Simulation summary

compound  symmetry  case  functional  remark  result
gaseous [(ZnF2)2]⁻  -  doublet, rearranged, anion of: zinc difluoride dimer  ωB97X-D3(BJ)  -  Zn–Zn distance 2.623 Å; d_min(Zn–F) 1.823 Å
Al3 Sc1  Pm-3m  point defect Ni_Al  RPBE  not checked against measurements  formation energy relative to the most stable Ni site in the extreme Al-rich limit, where a native defect has zero formation energy 0.24 eV; formation energy relative to the most stable Ni site in the extreme Sc-rich limit, where a native defect has zero formation energy 0.00 eV; formation energy relative to the most stable Ni site, at the midpoint of the chemical potential range 0.00 eV
bare W(110)  -  reaction Ru(EtCp)2 → C14H17Ru* + H* (by C-H scission; Ru(EtCp)2 = bis(ethylcyclopentadienyl)ruthenium) at a full inhibitor layer of acetic acid (bound by AcOH → C2H3O2* + ½ H2; 7.4 per nm²), less one molecule per cell,, 1.48 nm² cell, gas at 10 Pa  transition-state theory on rev-vdW-DF2//r2SCAN+rVV10  not checked against measurements; with estimated vibrations  Arrhenius activation energy at 250 °C, relative to the adsorbed state 1.57 eV; log10 of the rate constant from the adsorbed state in s⁻¹ at 250 °C -2.5; log10 of the backward rate constant (s⁻¹) at 250 °C 10.2; log10 of the reactive sticking coefficient at 250 °C -18.3
bare Mo(110)  -  1,3-dimethylimidazol-2-ylidene adsorbed, 1.12 nm² cell  optB88-vdW//r2SCAN+rVV10  not checked against measurements  energy change on adsorption of the intact molecule (negative if bound) -3.25 eV
surface reaction Ni(CH3C(O)CHC(CH2)O)(ads) → Ni(ads) + CH3C(O)CHC(CH2)O(ads) on NiSi2(111) (Si termination)  -  -  RPBE//rev-vdW-DF2  the saddle has no imaginary mode on a rigid slab; the surface itself rearranges; the barrier may be too low, as DFT didn't follow the whole path; an earlier saddle may be higher  activation barrier relative to the adsorbed reactant 0.95 eV
gas-phase dissociative electron attachment e⁻ + AlH(NEtMe2) → AlH⁻ + NEtMe2  -  -  r2SCAN-D4//ωB97X-D3(BJ)  not checked against measurements  thermochemical threshold at 0 K 0.38 eV
GaN (hexagonal, P63mc) with 6.25% O occupancy on the N site (2.7×10²¹ cm⁻³)  -  neutral dopants arranged periodically, fixed undoped r2SCAN cell, without spin-orbit interaction  LAK on r2SCAN geometries  the same calculation in HSE06 missed its lab check; the Fermi level is uncertain  Fermi level relative to the valence band maximum 4.154 eV; increase in the optical absorption threshold energy 1.770 eV
Ga1 N1  -  point defect Re_Ga, total magnetization (μB): 1 for q = +3, 2 for q = +2  hybrid DFT (HSE06)  such barriers missed their lab check, and real ones can be far lower  classical activation energy for electron capture at charge +3, from the CC diagram 1.99 eV; Marcus activation energy for electron capture by the defect in charge state +3 1.85 eV; Eb,p (classical, CC diagram, q = +2 before capture) 0.01 eV; hole capture barrier from Marcus theory (initial charge state +2) 0.01 eV
gas-phase dissociative electron attachment e⁻ + HfMe(NMe2)2 → Hf(NMe2)2⁻ + CH3  -  -  PBE0-D3(BJ)//ωB97X-D3(BJ)  not checked against measurements  thermochemical threshold at 0 K 2.98 eV
a-HfO2-coated a-SiO2  -  Hf atom (bonded to 6 O at 1.92 to 2.58 Å; 2.2 Å from the defect's centre; 4.7 Å into the amorphous HfO2 from the interface) at an O vacancy (charge +2; 5.5 Å into the amorphous HfO2 from the interface) in a stack  PBEsol ΔSCF on HSE06 geometries  atoms' shifts narrowly missed their lab check; one small model of the interface; the frozen core made Hf's shifts 21% too large in test molecules  Hf 4f binding energy shift with respect to the same atom without the defect 0.56 eV; Hf 4f chemical shift due to initial-state effects, relative to the same atom in the defect-free system 0.58 eV; final-state contribution to the Hf 4f core-level shift relative to the same atom without the defect -0.02 eV
a-SiCN:H with 21 at.% H (modeled as Si46N32C26H28)  -  reaction Si-C + NH3 → Si-NH2 + H-C of one molecule with one Si-C bond, at one 1.96 Å bond picked for a low transition state, with the attacked Si bonded to 1 H and 3 C, and the leaving C to 4 Si at angles of 87°, 99° and 117° to the bond, in the product  r2SCAN+rVV10  the glass is a bond-switching model  Si–C distance (attacked atom to leaving atom) 3.39 Å; separation between the Si under attack and the incoming molecule's N 1.74 Å; N(molecule)–H(transferred) distance 2.44 Å; distance of the transferred hydrogen atom from the leaving carbon atom 1.10 Å
hydroxylated wurtzite ZnO(0001) (5.6 bridging OH/nm²)  -  surface O atom (bonded to 3 Zn, and to Ga of the adsorbate; level with the adsorbate-free surface's top heavy atom) beside the adsorbed product of the step O-H* + GaMe3 → O-GaMe2* + CH4, coverage = 0.92/nm2  PBEsol ΔSCF on r2SCAN+rVV10 geometries  its lab check passed, but had no case like this; the slab has an unscreened polarization field; the slab's own field lowers the top's lines by roughly 0.2 eV against the substrate's; the product may have lower forms  O 1s binding energy (referenced to the vacuum level of the adsorbate-free surface, calibrated to one measured line) 532.81 eV; O 1s BE shift from the substrate signal -0.71 eV
Ru(0001) slab with H adatoms in threefold fcc sites at full monolayer coverage  -  Cl atom (bonded to Al; one of 3 alike) of intact adsorbed AlCl3, coverage = 0.99/nm2  RPBE ΔSCF on r2SCAN+rVV10 geometries  its lab check passed, but had no case like this  BE(Cl 2p3/2) relative to the Fermi edge with single-line experimental calibration 197.92 eV
gaseous Hf(MeCp)Me(OMe)  -  name: methoxo(methyl)(methylcyclopentadienyl)hafnium  r2SCAN-D4//ωB97X-D3(BJ)  not checked against measurements; more diffuse functions might bind the anion more  EA_adiab 0.13 eV; anion vertical detachment energy 0.16 eV
Al3 Nb1  I4/mmm  interstitial H (H_i) diffusion, over-barrier hopping only, direction not stated  r2SCAN + harmonic transition-state theory  not checked against measurements  diffusivity of deuterium relative to protium at 100 °C 0.90; diffusivity of deuterium relative to protium at 400 °C 0.78; diffusivity of deuterium relative to protium at 800 °C 0.74
wurtzite-type GaN with beryllium substituted on 8.33% and zirconium on 8.33% of the cation sites  -  fully relaxed, single Ga40Be4Zr4N48 SQS  DFT (r2SCAN)  not checked against measurements  a 3.195 Å; lattice constant c 5.160 Å
gaseous Co(OAc)3  -  -  ωB97M-V//PBE0-D3(BJ)  -  energy of the quintet relative to the singlet 69.8 kJ/mol; singlet → triplet spin-state energy ΔE 65.1 kJ mol⁻¹
Ge(111) surface with every top-layer Ge atom singly H-terminated  -  reaction Ge-H* + HfCl4 → Ge-HfCl3* + HCl (ligand exchange on a hydrogen-ended surface), periodic surface cell, 1.25 nm²  RPBE//r2SCAN+rVV10  not checked against measurements  activation energy with respect to the adsorbed reactant 1.86 eV; ETS − E(separated reactants) 2.25 eV; backward barrier from the adsorbed products 0.35 eV; overall activation energy, largest rise from any state to a later one, with desorption included 2.25 eV
gas-phase reaction Zn(acac)2(NH3) → Zn(acac)2 + NH3  -  acac: acetylacetonato  ωB97M-V//PBE0-D3(BJ)  not checked against measurements  enthalpy of bond dissociation at 298 K 34.1 kJ mol⁻¹; reaction free energy at 298 K and 1 bar 2 kJ mol⁻¹; reaction free energy at 500 K and 1 bar -22 kJ mol⁻¹; reaction free energy at 700 K and 1 bar -46 kJ mol⁻¹
monoclinic (P21/c) Hf0.5Zr0.5O2 with Ti on 6.25% of the cation sites  -  clamped to the polar phase's (001) plane at +3% biaxial strain, in its own lowest orientation, one quasi-random Hf15Zr15Ti2O64 cell  r2SCAN+rVV10  -  effective coordination of O atoms 3.4; average length of bonds to O 2.129 Å
subsurface O migration toward the Si-terminated (111) surface of TiSi2 (C54)  -  axes a < b < c, the most weakly bound atom of an adsorbed layer of 4.4 O atoms/nm² (3 per cell), with the others left on the surface, from its most stable site up to 2.15 Å deep to that on the surface  rev-vdW-DF2 + harmonic transition-state theory  not checked against measurements; the clean surface is partly reconstructed; metastable, as a structure with a displaced host atom lies lower  base-10 logarithm of the rate constant in s⁻¹ at 200 °C 11.6; base-10 logarithm of the rate constant in s⁻¹ at 300 °C 11.9; base-10 logarithm of the rate constant in s⁻¹ at 400 °C 12.0
reaction Al(OH)(g) → Al(g) + OH(g)  -  -  ωB97M-V//ωB97X-D3(BJ)  not checked against measurements  bond dissociation energy (BDE) at 0 K 5.68 eV
low-cristobalite SiO2(101) with surface Si–CH3 species at an areal density of 4.9 nm⁻²  -  C atom (in C2H6N; bonded to 3 H and N; 0.2 Å above the adsorbate-free surface's top heavy atom; one of 2 alike) of reacted Sn(NMe2)4 (split into C7H21N3Sn (with CH3 from the slab, with no bond to the surface) and C2H6N (on Si)), coverage = 0.61/nm2  r2SCAN on r2SCAN+rVV10 geometries  other products may be lower  Bader effective charge of carbon in the ground state 0.41 e; final-state Bader charge of C, including the core-hole charge -0.76 e; Bader electron gain ΔN of the adsorbate in response to core ionization (overestimates the transferred charge) 0.10; initial-state ΔBE(C 1s) range across like atoms (max − min) 0.16 eV
otherwise H-passivated Si(110) surface  -  reaction SiCl4(g) → SiCl3* + Cl* (dissociative adsorption) at two top atoms that surface each other across a trough (bare Si and bare Si), periodic surface cell, 1.25 nm²  transition-state theory on HSE06-D3(BJ)//r2SCAN+rVV10  r2SCAN+rVV10 missed its lab check on barriers  log₁₀ of the rate of crossing the barrier from the gas, per free site, in s⁻¹, at p = 1 Torr and T = 400 °C 0.5; log₁₀ of the rate of crossing the barrier from the gas, per free site, in s⁻¹, at p = 1 Torr and T = 600 °C 0.9; log₁₀ of the rate of crossing the barrier from the gas, per free site, in s⁻¹, at p = 1 Torr and T = 800 °C 1.2; log₁₀ of the rate of crossing the barrier from the gas, per free site, in s⁻¹, at p = 1 Torr and T = 1000 °C 1.4; log10 of the rate constant in s⁻¹ from the adsorbed state at 400 °C 8.0; log10 of the rate constant in s⁻¹ from the adsorbed state at 600 °C 9.0